DFT results

formula & system & method & remark & result \\
\hline
indium gallium oxide (amorphous, 1 In per 2 Ga) & O atom (bonded to 1 In and 2 Ga; 2.47 Å from the defect) at an O vacancy (charge 0; the missing O was bonded to 2 In and 2 Ga; nearest metals Ga at 1.5 Å, In at 1.8 Å, In at 2.2 Å, Ga at 2.5 Å and Ga at 3.7 Å) & HSE06 on r2SCAN geometries & such values missed their lab check; a learned potential made the glass & C_Q(¹⁷O) 4.94 MHz \\
indium zinc oxide (amorphous, 1 In per 3 Zn) & O atom (bonded to 1 In and 2 Zn at 1.93 to 2.03 Å), quenched structure 5, no defects & DFT (r2SCAN) & such values missed their lab check; a learned potential made the glass; the sign means little, as η is near 1 & C_Q(¹⁷O) -4.88 MHz; asymmetry parameter η of the electric field gradient tensor 0.93 \\
amorphous Ga$_2$O$_3$ (a-Ga$_2$O$_3$) & O atom (bonded to 3 Ga at 1.86 to 2.00 Å), quenched structure 7, no defects & DFT (r2SCAN) & such values missed their lab check; a learned potential made the glass & C_Q(¹⁷O) 6.30 MHz; asymmetry parameter η of the electric field gradient tensor 0.49 \\
amorphous In-Ga oxide (In:Ga = 1:5) & O atom (bonded to 1 In and 2 Ga; 3.38 Å from the defect) at an O vacancy holding two H (charge +2; as one H on metal and a hydroxyl; the missing O was bonded to 1 In and 2 Ga; nearest metals Ga at 1.8 Å, Ga at 1.9 Å, In at 2.3 Å, Ga at 3.1 Å and Ga at 3.3 Å) & LAK on r2SCAN geometries & such values missed their lab check; a learned potential made the glass & C_Q(¹⁷O) 5.44 MHz \\
non-crystalline In–Ga–Zn oxide with [In]:[Ga]:[Zn] = 3:1:2 & O atom (bonded to 2 In and 2 Zn; 3.26 Å from the defect) at an O vacancy (charge 0; the missing O was bonded to 3 In and 1 Ga; nearest metals In at 1.9 Å, In at 2.1 Å, In at 2.3 Å, Ga at 2.9 Å and Zn at 3.3 Å) & LAK on r2SCAN geometries & such values missed their lab check; a learned potential made the glass & C_Q(¹⁷O) 1.70 MHz \\
non-crystalline In–Ga–Zn oxide with [In]:[Ga]:[Zn] = 2:3:1 & O atom (neighbours Ga at 1.86 Å (which has 5 O), Zn at 2.03 Å (5 O), In at 2.10 Å (6 O); 2.85 Å from the defect) at interstitial H (charge -1; as H on metal; nearest metals Zn at 1.7 Å, Zn at 2.0 Å, In at 2.4 Å, In at 2.8 Å and Ga at 3.6 Å) & LAK on r2SCAN geometries & such values missed their lab check; a learned potential made the glass; usually not the lowest form at this charge; includes a lasting rearrangement of the glass & C_Q(¹⁷O) 4.33 MHz; asymmetry parameter η of the electric field gradient tensor 0.40 \\
amorphous Ga-Zn oxide (Ga:Zn = 1:5) & O atom (bonded to 4 Zn; 3.00 Å from the defect) at an O vacancy (charge 0; the missing O was bonded to 1 Ga and 2 Zn; nearest metals Ga at 1.5 Å, Zn at 1.5 Å, Zn at 1.8 Å, Ga at 3.1 Å and Zn at 3.2 Å) & LAK on r2SCAN geometries & such values missed their lab check; a learned potential made the glass & C_Q(¹⁷O) -1.96 MHz \\
gallium zinc oxide (amorphous, 1 Ga per 2 Zn) & O atom (bonded to 1 Ga and 3 Zn; 2.92 Å from the defect) at an O vacancy holding one H (charge -1; as H on metal; the missing O was bonded to 2 Ga and 1 Zn; nearest metals Zn at 1.8 Å, Ga at 1.9 Å, Ga at 2.1 Å, Zn at 2.7 Å and Ga at 3.4 Å) & LAK on r2SCAN geometries & such values missed their lab check; a learned potential made the glass; metals trap two of the electrons, and in HSE06 such forms are almost never as stable as charge +1 & C_Q(¹⁷O) -1.48 MHz \\
indium zinc oxide (amorphous, 2 In per 1 Zn) & O atom (bonded to 3 In and 1 Zn; to 2 In and 1 Zn without the defect; 2.82 Å from the defect) at interstitial H (charge +1; as a hydroxyl; nearest metals In at 2.5 Å, In at 2.6 Å, Zn at 2.7 Å, In at 2.8 Å and Zn at 2.9 Å) & HSE06 on r2SCAN geometries & such values missed their lab check; a learned potential made the glass & C_Q(¹⁷O) 1.87 MHz \\
non-crystalline In–Ga–Zn oxide with [In]:[Ga]:[Zn] = 2:1:3 & O atom (bonded to 2 In, 1 Ga and 1 Zn; 3.62 Å from the defect) at interstitial H (charge +1; as a hydroxyl; nearest metals In at 2.5 Å, In at 2.6 Å, Ga at 2.6 Å, Zn at 2.7 Å and In at 2.7 Å) & DFT (r2SCAN) & such values missed their lab check; a learned potential made the glass & C_Q(¹⁷O) 2.30 MHz; asymmetry parameter η of the electric field gradient tensor 0.50 \\
non-crystalline In–Ga–Zn oxide with [In]:[Ga]:[Zn] = 3:2:1 & O atom (bonded to 2 In and 1 Ga; 3.47 Å from the defect) at an O vacancy (charge 0; the missing O was bonded to 3 In; nearest metals In at 1.9 Å, In at 1.9 Å, In at 2.5 Å, In at 3.0 Å and Ga at 3.4 Å) & DFT (r2SCAN) & such values missed their lab check; a learned potential made the glass & C_Q(¹⁷O) 4.29 MHz; asymmetry parameter η of the electric field gradient tensor 0.39 \\
indium zinc oxide (amorphous, 1 In per 2 Zn) & O atom (bonded to 3 In and 1 Zn; 3.55 Å from the defect) at interstitial H (charge +1; as a hydroxyl; nearest metals Zn at 2.3 Å, In at 2.7 Å, Zn at 2.8 Å, In at 2.9 Å and Zn at 3.0 Å) & DFT (r2SCAN) & such values missed their lab check; a learned potential made the glass; includes a lasting rearrangement of the glass & C_Q(¹⁷O) 2.78 MHz; asymmetry parameter η of the electric field gradient tensor 0.33 \\
non-crystalline In–Ga–Zn oxide with [In]:[Ga]:[Zn] = 5:1:6 & O atom (bonded to 1 In, 1 Ga and 1 Zn; 2.93 Å from the defect) at an O vacancy holding one H (charge +1; as H on metal; the missing O was bonded to 3 In; nearest metals In at 2.1 Å, In at 2.3 Å, In at 2.5 Å, Zn at 3.4 Å and In at 3.5 Å) & HSE06 on r2SCAN geometries & such values missed their lab check; a learned potential made the glass & C_Q(¹⁷O) 4.15 MHz \\
non-crystalline In–Ga–Zn oxide with [In]:[Ga]:[Zn] = 2:1:2 & O atom (bonded to 2 In and 1 Ga; to 3 In and 1 Ga without the defect; 2.69 Å from the defect) at an O vacancy holding one H (charge -1; as H on metal; the missing O was bonded to 2 In and 1 Ga; nearest metals Ga at 1.6 Å, In at 1.6 Å, In at 2.8 Å, Ga at 3.2 Å and Zn at 3.5 Å) & DFT (r2SCAN) & such values missed their lab check; a learned potential made the glass; it may ionize in a larger cell; metals trap two of the electrons, and in HSE06 such forms are almost never as stable as charge +1 & C_Q(¹⁷O) 4.15 MHz; asymmetry parameter η of the electric field gradient tensor 0.44 \\
amorphous In-Ga-Zn oxide (In:Ga:Zn = 10:1:1) & O atom (bonded to 4 In; 2.66 Å from the defect) (the higher in coupling of 2 such) at an O vacancy with one H 3.1 Å away (charge -1; as H on metal; the missing O was bonded to 4 In; the metals nearest to the vacant site are In at 1.7 Å, In at 1.9 Å, In at 2.2 Å, In at 3.1 Å and In at 3.7 Å) & HSE06 on r2SCAN geometries & such values missed their lab check; a learned potential made the glass; it may ionize in a larger cell; metals trap two of the electrons, and in HSE06 such forms are almost never as stable as charge +1 & C_Q(¹⁷O) 2.74 MHz \\
gallium zinc oxide (amorphous, 1 Ga per 1 Zn) & O atom (bonded to 1 Ga and 3 Zn; 3.28 Å from the defect) at interstitial H (charge -1; as a hydroxyl; nearest metals Zn at 2.5 Å, Ga at 2.5 Å, Zn at 2.5 Å, Ga at 2.6 Å and Ga at 3.0 Å) & LAK on r2SCAN geometries & such values missed their lab check; a learned potential made the glass; metals trap two of the electrons; includes a lasting rearrangement of the glass & C_Q(¹⁷O) -1.13 MHz \\
non-crystalline In–Ga–Zn oxide with [In]:[Ga]:[Zn] = 4:1:1 & O atom (bonded to 4 In; 3.61 Å from the defect) at an O vacancy holding one H (charge -1; as H on metal; the missing O was bonded to 4 In; nearest metals In at 1.6 Å, In at 2.0 Å, In at 2.3 Å, In at 2.7 Å and In at 3.8 Å) & HSE06 on r2SCAN geometries & such values missed their lab check; a learned potential made the glass; it may ionize in a larger cell; metals trap two of the electrons, and in HSE06 such forms are almost never as stable as charge +1 & C_Q(¹⁷O) -2.96 MHz \\
amorphous Ga-Zn oxide (Ga:Zn = 2:1) & O atom (bonded to 2 Ga and 1 Zn; 3.87 Å from the defect) at an O vacancy holding one H (charge +1; as H on metal; the missing O was bonded to 2 Ga and 1 Zn; nearest metals Ga at 1.7 Å, Zn at 2.0 Å, Ga at 2.5 Å, Zn at 2.9 Å and Ga at 3.1 Å) & HSE06 on r2SCAN geometries & such values missed their lab check; a learned potential made the glass; includes a lasting rearrangement of the glass & C_Q(¹⁷O) 5.52 MHz \\
indium gallium oxide (amorphous, 3 In per 1 Ga) & O atom (bonded to 3 In and 1 Ga; 3.92 Å from the defect) at interstitial H (charge -1; as a hydroxyl; nearest metals Ga at 2.3 Å, Ga at 2.4 Å, In at 2.8 Å, In at 3.0 Å and In at 3.1 Å) & HSE06 on r2SCAN geometries & such values missed their lab check; a learned potential made the glass; it may ionize in a larger cell; metals trap two of the electrons, and in HSE06 such forms are almost never as stable as charge +1 & C_Q(¹⁷O) 1.80 MHz \\
non-crystalline In–Ga–Zn oxide with [In]:[Ga]:[Zn] = 1:2:1 & O atom (of a hydroxyl; neighbours Ga at 1.84 Å (which has 4 O), In at 2.11 Å (6 O); H at 1.002 Å; 1.0 Å from the defect) at an O vacancy holding two H (charge +2; as one H on metal and a hydroxyl; the missing O was bonded to 1 In, 1 Ga and 1 Zn; nearest metals Zn at 1.9 Å, Ga at 2.1 Å, In at 2.9 Å, Ga at 3.3 Å and Ga at 3.3 Å) & HSE06 on r2SCAN geometries & such values missed their lab check; a learned potential made the glass; the sign means little, as η is near 1 & C_Q(¹⁷O) 5.74 MHz; asymmetry parameter η of the electric field gradient tensor 0.80 \\
non-crystalline In–Ga–Zn oxide with [In]:[Ga]:[Zn] = 1:3:2 & O atom (bonded to 1 In and 2 Zn; 3.13 Å from the defect) at interstitial H (charge -1; as H on metal; nearest metals Zn at 1.8 Å, In at 2.0 Å, Zn at 2.0 Å, Ga at 3.1 Å and Zn at 3.6 Å) & DFT (r2SCAN) & such values missed their lab check; a learned potential made the glass; usually not the lowest form at this charge; includes a lasting rearrangement of the glass & C_Q(¹⁷O) 6.12 MHz; asymmetry parameter η of the electric field gradient tensor 0.32 \\
indium gallium oxide (amorphous, 2 In per 1 Ga) & O atom (bonded to 4 In; 2.38 Å from the defect) at an O vacancy (charge +2; the missing O was bonded to 4 In; nearest metals In at 2.2 Å, In at 2.3 Å, In at 2.3 Å, In at 2.5 Å and In at 3.6 Å) & DFT (r2SCAN) & such values missed their lab check; a learned potential made the glass & C_Q(¹⁷O) -1.86 MHz; asymmetry parameter η of the electric field gradient tensor 0.28 \\
amorphous InGaZnO$_4$ cooled from the melt at 270 K/ps & O atom (bonded to 1 In, 1 Ga and 1 Zn; to 2 In, 1 Ga and 1 Zn without the defect; 3.02 Å from the defect) at an O vacancy with one H 4.6 Å away (charge +1; as H on metal; the missing O was bonded to 1 In and 3 Zn; the metals nearest to the vacant site are Zn at 1.9 Å, Zn at 2.3 Å, In at 2.6 Å, Zn at 2.9 Å and Ga at 3.2 Å) & HSE06 on r2SCAN geometries & such values missed their lab check; a learned potential made the glass; includes a lasting rearrangement of the glass & C_Q(¹⁷O) 3.06 MHz \\
indium zinc oxide (amorphous, 5 In per 1 Zn) & O atom (bonded to 4 In; 3.90 Å from the defect) at an O vacancy (charge +2; the missing O was bonded to 3 In; nearest metals In at 2.1 Å, In at 2.1 Å, In at 2.7 Å, Zn at 3.0 Å and In at 3.8 Å) & HSE06 on r2SCAN geometries & such values missed their lab check; a learned potential made the glass & C_Q(¹⁷O) 2.50 MHz \\